Crystal, Case, Functional, Remark, ¹⁷O quadrupole coupling constant (C_Q) [MHz]
reduced-density amorphous InGaZnO4 (ρ = 5.53 g cm⁻³), "O atom (bonded to 3 In and 1 Ga at 1.93 to 2.43 Å), melt-quench model no. 4, without defects", LAK on r2SCAN geometries, such values missed their lab check; a learned potential made the glass, 2.57